Calculated properties

When the reaction HfCp(NMe2)3 → C11H22HfN3* + H* (by C-H scission; HfCp(NMe2)3 = (cyclopentadienyl)tris(dimethylamido)hafnium) at a full inhibitor layer of 1,2,4-triazole (bound by triazole → C2H3N3*; 3.8 per nm²), less one molecule per cell, on Ru(0001) (clean surface) (1.57 nm² supercell) is calculated with optB88-vdW//r2SCAN+rVV10 (remark: not checked against measurements), the transition-state energy (relative to the separated reactants) is -0.34 eV, the activation barrier (from the adsorbed state) is 0.96 eV, the shift of the transition-state energy by the inhibitor (inhibited less uninhibited surface, each at its best site) is 1.84 eV and the reaction energy (from the separated reactants to the adsorbed products) is -1.00 eV.

We ran HISS on interstitial O in amorphous InGaZnO4 (cooled at 270 K/ps) (at a site where it rests at charge 0 as a peroxide ion, with O bonded to In at 2.18 Å, In at 2.21 Å, and O bonded to In at 2.11 Å) (remark: a learned potential made the glass; not checked against measurements, and a related check on crystals missed; one site in one model) and found that its transition level below conduction band (0/-2) is 1.16 eV and its transition level above valence band (0/-2) is 2.41 eV.

When the transition state for H diffusion into Ir(111) (weakest-bound H_ads of 9 per cell (15.5 atoms nm⁻²), between its minimum-energy sites on the surface and in the first 2.15 Å below, coadsorbates staying on the surface) is calculated with rev-vdW-DF2, the height of H above the clean surface's top atoms is -0.50 Å, the distance from H to the nearest Ir is 1.78 Å, the distance from H to the nearest other H of the layer is 2.31 Å and the Bader charge of H is -0.06 e.

We ran ωB97M-V/SMD//B3LYP-D4 on H3PO4-promoted Si–N hydrolysis of the silicon nitride model cluster Si(NHSiH3)2(OH)-NHSiH3 in water (associative attack at 1 molar etchant, with 3 more water molecules included explicitly) (remark: this method missed its lab check; the vibrations don't confirm a saddle) and found that its electronic energy of the fifth transition state relative to the separated reactants (Si-O breaks) is -43.0 kJ/mol.

When the aqueous oxidation of the Ge-Si bond of Ge(OSiH3)(SiH3)2-SiH3 (a cluster model of SiGe under its native oxide) by peracetic acid (3 further explicit waters, etchant at 1 mol/L, multistep oxidation) is calculated with LC-ωPBE-D3(BJ)/SMD//B3LYP-D4 (remark: this method missed its lab check; ωB97M-V's barriers for Ge and SiGe are far above those from measured etch rates), the Gibbs energy barrier at 25 °C (largest rise from the reactants or any minimum reached first) is 100.8 kJ/mol and the log10 of the Eyring rate per bond in s⁻¹ (25 °C, 1 mol/L of etchant) is -4.9.

When a free-standing (100) film of 2 cation layers cut from rutile (P42/mnm) SnO2 (bare) is calculated with r2SCAN on r2SCAN+rVV10 geometries (remark: not checked against measurements), the surface energy (mean of both faces) is 1.44 J/m2, the energy relative to the bulk rutile (P42/mnm) phase is 1368.8 meV per cation and the magnitude of the difference between its faces' vacuum levels is 0.00 eV.

When the dissociation of adsorbed CH3CC into adsorbed CH3 and C2 on the Al-terminated RuAl(100) surface is calculated with r2SCAN+rVV10//rev-vdW-DF2 (remark: not checked against measurements), the reaction energy (each species adsorbed separately) is 0.17 eV.

We ran PBEsol on r2SCAN geometries on Si-site Sb at a (0001) planar stacking fault (SF) in Si2Ta [P6_222, no. 180] (1/6[2-1-10] translation across the fault plane) (remark: not checked against measurements) and found that its segregation energy (on the site nearest the fault plane, negative if bound) is -0.204 eV and its segregation energy (on the lowest site near the fault, negative if bound) is -0.481 eV.

We ran transition-state theory on rev-vdW-DF2//r2SCAN+rVV10 on the reaction Hf(NMe2)4 → C8H23HfN4* + H* (by C-H scission; Hf(NMe2)4 = tetrakis(dimethylamido)hafnium) at a full inhibitor layer of hexamethyldisilazane (bound by SiMe3(NHSiMe3) → Si2C6H18N* + ½ H2; 2.0 per nm²), less one molecule per cell, on W(110) (clean surface) (in-plane cell area 1.48 nm², pressure of the gas 10 Pa) (remark: not checked against measurements; assumes that the H is carried off; other bonds change too; with estimated vibrations) and found that its log10 of the net rate per site in s⁻¹, ignoring competing reactions (150 °C) is 3.7, its log10 of the net rate per site in s⁻¹, ignoring competing reactions (250 °C) is 1.9 and its log10 of the net rate per site in s⁻¹, ignoring competing reactions (350 °C) is 0.5.

When the reaction [MoO2(C4H4O6)(OH)(H2O)]⁻(aq) ⇌ [MoO2(C4H3O6)(OH)(H2O)]²⁻(aq) + H⁺(aq) (ligand, in any protonation state: L-tartrate) is calculated with r2SCAN-D4/SMD//B3LYP-D4 with no outer waters and a literature proton hydration energy (remark: the same calculation in ωB97M-V/SMD missed its lab check; the method's mean absolute error on like measurements is 4.0 log units), the pKa at 25 °C is 2.9.

When a complex of a F dopant on an O site and interstitial N (F_O–N_i) in monoclinic HfO2 (charge +1, spin 1/2, on the O site with 3 Hf at a mean 2.08 Å, about C1 symmetry, nucleus: O with 1 N at 1.39 Å and 3 Hf at 2.16 to 2.31 Å, 1.39 Å from the atom with the most spin) is calculated with HSE06 (remark: this charge is never the stable one), the isotropic ¹⁷O hyperfine coupling a is -19.7 MHz, the axial ¹⁷O hyperfine coupling b (A∥ = a + 2b) is -33.5 MHz, the quadrupole coupling eQVzz/h of ¹⁷O is -9.74 MHz, the field-gradient asymmetry η is 0.24, the net spin on the atom (in its Voronoi cell) is 0.174 electrons and the net s spin on the atom (in its PAW sphere) is 0.003 electrons.

When antipolar orthorhombic (Pbca) HfO2 with La on 3.12% of the cation sites and Nb on 3.12% of the cation sites (stress-free, one quasi-random Hf30LaNbO64 cell) is calculated with PBEsol (remark: not checked against measurements), the energy relative to the polar Pca21 phase is -16.7 meV per formula unit.

When a surface Co atom (bonded to 9 Co, and to O of the adsorbate; 0.1 Å above the adsorbate-free surface's top heavy atom; one of 3 alike) beside adsorbed atomic O on bare Co(0001) slab (surface coverage 1.19 nm⁻²) is calculated with r2SCAN on r2SCAN+rVV10 geometries, the Bader charge of Co (ground state) is 0.25 e, the Bader charge of Co (with the core hole, counting its charge) is 0.10 e, the local spin moment of Co (ground state) is 1.87 μB and the local spin moment of Co (with the core hole) is 0.56 μB.

We ran PBEsol on interstitial Zn (Zn_i) in corundum (Al2O3) (minimum-energy geometry along the jump path) (remark: a rival form or path lies close; not checked against measurements) and found that its lowest principal value of the elastic dipole (positive if it expands the crystal) (charge +2, Fermi level at the valence band top) is 9.1 eV, its middle principal value of the elastic dipole (positive if it expands the crystal) (charge +2, Fermi level at the valence band top) is 9.1 eV and its highest principal value of the elastic dipole (positive if it expands the crystal) (charge +2, Fermi level at the valence band top) is 37.1 eV.

We ran rev-vdW-DF2 with spin-orbit coupling on a 3-layer GaS slab with the stacking sequence AbbA BccB CaaC (stacking listed bottom to top, anions in uppercase) (remark: not checked against measurements) and found that its calculated band gap is 1.85 eV.

When an O atom (bonded to 1 In, 1 Ga and 1 Zn; 3.17 Å from the defect) at interstitial H (charge -1; as a hydroxyl; nearest metals Ga at 2.3 Å, Zn at 2.5 Å, Zn at 2.5 Å, Zn at 2.5 Å and Ga at 2.6 Å) in amorphous In-Ga-Zn oxide (In:Ga:Zn = 4:2:3) is calculated with LAK on r2SCAN geometries (remark: such values missed their lab check; a learned potential made the glass; it may ionize in a larger cell; metals trap two of the electrons, and in HSE06 such forms are almost never as stable as charge +1), the quadrupole coupling C_Q of ¹⁷O is 5.27 MHz.

When decomposition of surface-bound CH2C(CH)CH to CH2C(C)CH* and H* on Ru/Si-terminated CsCl-type RuSi (110) is calculated with rev-vdW-DF2, the C-H distance in the transition state (breaking bond) is 1.68 Å, the magnitude of the transition state's imaginary frequency (rigid slab) is 785 cm-1, the net Bader charge on the adsorbate in the transition state is -1.83 e and the zero-point correction to the forward barrier is -0.11 eV.

When deposition of solid Mo from gaseous Mo(CH2CHCHCH2)3 and O2 by Mo(CH2CHCHCH2)3 + 12 O2 → Mo + 12 CO2 + 9 H2, with all other species gaseous is calculated with rev-vdW-DF2 (remark: this method missed its lab check, putting depositions too far uphill), the electronic reaction energy is -48.33 eV, the reaction free energy with each gas at 1 bar (200 °C) is -53.99 eV, the reaction free energy with each gas at 1 bar (300 °C) is -54.91 eV and the reaction free energy with each gas at 1 bar (400 °C) is -55.86 eV.

When polar orthorhombic (Pca21) HfO2 with In on 6.25% of the cation sites and compensating vacancies on 1.56% of the O sites ((111) film, 0% biaxial strain, Hf30In2O63 SQS cell, single domain, axis 1 = long axis, axis 3 ∥ P (fluorite reference)) is calculated with LDA (remark: not checked against measurements), the elastic constant C44 is 90 GPa, the elastic constant C55 is 91 GPa and the elastic constant C66 is 126 GPa.

We ran harmonic transition-state theory on RPBE//rev-vdW-DF2 on the decomposition of surface-bound CH3OH to surface-bound CH2OH and H on Rh(111) with 3.0 coadsorbed CH2CHCH2 per nm² (surface cell area 1.01 nm²) (remark: any barrier to entering the layer is left out) and found that its log10 of the reaction probability per collision from the gas (300 °C, if the layer doesn't block it) is -14.1.

We ran r2SCAN on r2SCAN+rVV10 geometries on the reaction P=O + NH3 → P(NH2)-OH of one molecule with one P=O bond in borophosphosilicate glass (BPSG) with 3 B and 2 P atoms per 14 Si atoms (Si28B6P4O75 cell) (min. found across such bonds) (remark: the same calculation in r2SCAN+rVV10 missed its lab check on reaction energies; the glass is a bond-switching model) and found that its reaction energy (from the free gas and the empty glass, negative if favourable) is -0.02 eV.

We ran ωB97M-V//PBE0-D3(BJ) on the gas-phase reaction TiCp(NMe2)3 → TiCpH(NMe2)2 + MeN=CH2 (remark: not checked against measurements) and found that its reaction enthalpy at 298 K is 162.0 kJ/mol, its Gibbs energy of reaction at 298 K and 1 bar is 110 kJ/mol, its Gibbs energy of reaction at 500 K and 1 bar is 74 kJ/mol and its Gibbs energy of reaction at 700 K and 1 bar is 37 kJ/mol.

We ran LAK on r2SCAN geometries on a Zn atom (bonded to 4 O at 1.93 to 2.01 Å) in amorphous In-Zn oxide (In:Zn = 1:5) (defect-free, quenched sample 2) (remark: such values missed their lab check; a learned potential made the glass; the sign means little, as η is near 1) and found that its quadrupole coupling C_Q of ⁶⁷Zn is -15.0 MHz.

When an In atom (bonded to 5 O; 3.16 Å from the defect) at interstitial H (charge -1; as H on metal; nearest metals In at 1.8 Å, In at 1.9 Å, In at 3.2 Å, In at 3.3 Å and In at 3.4 Å) in a-In2O3 is calculated with HSE06 on r2SCAN geometries (remark: such values missed their lab check, which had only other elements; a learned potential made the glass; usually not the lowest form at this charge; includes a lasting rearrangement of the glass), the quadrupole coupling C_Q of ¹¹⁵In is 266 MHz.

When tetragonal (P4mm) BaTiO3(001) sandwiched between short-circuited Ir(001) electrodes (16 cation planes thick, ending in TiO2 below and BaO above, fcc Ir strained to fit the film, abrupt single-domain model, polarized toward the top interface) is calculated with r2SCAN+rVV10 (remark: not checked against measurements), the out-of-plane zero-field polarization of the structure in the film's middle is 38.9 μC/cm², the electric displacement field in the film's middle is 39.8 μC/cm², the out-of-plane strain in the film's middle (relative to the bulk at the same in-plane lattice) is 0.5 % and the mean out-of-plane polar cation-anion offset in the bulk is 0.14 Å.

We ran ωB97M-V//ωB97X-D3(BJ) on gas-phase fragmentation of the TeHI⁻ anion to TeI⁻ and atomic hydrogen (remark: not checked against measurements) and found that its dissociation energy at 0 K is 2.11 eV.

We ran PBEsol ΔSCF on r2SCAN+rVV10 geometries on a C atom (bonded to 3 H and C) of intact adsorbed EtSH on bare Al(111) (coverage 0.91 per nm²) (remark: not checked against measurements; the hole is probably overscreened in this small cell) and found that its core-level C 1s binding-energy shift (relative to C bonded to 3 H and C in gaseous EtSH, after adding the adsorbate-free surface's work function) is -1.15 eV.

We ran r2SCAN + harmonic transition-state theory on migration of the H interstitial in AlCTi2 [P6_3/mmc, no. 194] (in the (001) plane, along the overall fastest direction, excluding tunneling, 1 bar H2 atmosphere, hypothetical dilute solution without compound formation) (remark: not checked against measurements) and found that its log10 of the permeability in atoms/(m s) (800 °C) is 18.5.

We ran transition-state theory on RPBE with PBEsol's prefactor on a single Ru adatom on Ti(0001) under 1.5% of biaxial compression (remark: not checked against measurements) and found that its rate per path of hopping in the easiest direction (25 °C) is 7.2e+07 s⁻¹, its rate per path of hopping in the easiest direction (100 °C) is 5.8e+08 s⁻¹, its rate per path of hopping in the easiest direction (250 °C) is 6.3e+09 s⁻¹ and its rate per path of hopping in the easiest direction (400 °C) is 2.3e+10 s⁻¹.

When the gas-phase reaction MgCp(OtBu) → MgCp + OtBu is calculated with PBE0-D3(BJ), the Mg-O distance to the leaving ligand in the reactant is 1.766 Å, the total Wiberg-Mayer bond order to the leaving ligand is 0.33, the relaxed force constant of the bond that breaks is 338 N/m, the Bader charge on the leaving ligand in the reactant is -0.89 e and the electronic dissociation energy to unrelaxed fragments is 393 kJ/mol.

When the gas-phase abstraction reaction of Cl atoms with AlH(CH3)2 to give AlH(CH2)(CH3) and HCl is calculated with transition-state theory with Eckart tunneling on PBE0-D3(BJ)//ωB97X-D3(BJ) (remark: in ωB97M-V at 300 °C it's limited by collisions, so only an upper bound; overstated, as the saddle lies below the reactants; the pair may be trapped as a complex), the log10 of the rate constant in cm³ molecule⁻¹ s⁻¹ (100 °C, high-pressure limit) is -9.3, the log10 of the rate constant in cm³ molecule⁻¹ s⁻¹ (200 °C, high-pressure limit) is -9.3, the log10 of the rate constant in cm³ molecule⁻¹ s⁻¹ (300 °C, high-pressure limit) is -9.2 and the log10 of the rate constant in cm³ molecule⁻¹ s⁻¹ (400 °C, high-pressure limit) is -9.2.

We ran r2SCAN on an In atom (bonded to 5 O; to 6 O without the defect; 3.42 Å from the defect) at an O vacancy holding two H (charge 0; as two H on metals; the missing O was bonded to 1 In, 1 Ga and 2 Zn; nearest metals Zn at 1.9 Å, Ga at 1.9 Å, Zn at 2.2 Å, In at 2.8 Å and Ga at 3.4 Å) in amorphous 3:1:2 indium-gallium-zinc oxide (remark: not checked against measurements; a learned potential made the glass; with the core hole its sign may differ) and found that its initial-state In 1s binding-energy shift (relative to its element's mean in the defect-free film) is 0.40 eV and its initial-state In 1s binding-energy shift (relative to the same atom without the defect) is -0.10 eV.